Computed values

At the PBE level, tetragonal PtRhTa6 (No. 123) shows a N(E) within ~0.2 eV of E_F of 0.823 states/eV per atom.
According to PBE, rock salt HfN (No. 225) (+1.5% biaxial strain in the (001) plane) has a N(E) within ~0.2 eV of E_F of 0.322 states/eV per atom, an average electron speed at the Fermi level of 10.30 10⁵ m/s, a ΔE vs. the undeformed cell of 10.10 meV per atom and a mean in-plane normal stress in the tension-positive convention of 8.752 GPa.